Simulation summary

Compound & System & Functional & Remark & Gain in potential energy (at 269.9 fs) [eV] \\
\hline
rearranged form of bare β-Si3N4(0001) & one impact of a neutral 35 eV Ar atom, incident along the normal, aimed at a point 0.1 Å from the middle of the widest gap between the top atoms, on a line that passes 0.24 Å from N 1.7 Å below the top and 1.54 Å from Si 1.9 Å below the top, slab at 0 K, depths below the host's highest atom, negative above it & r²SCAN molecular dynamics & one trajectory, not a mean & 6.08 \\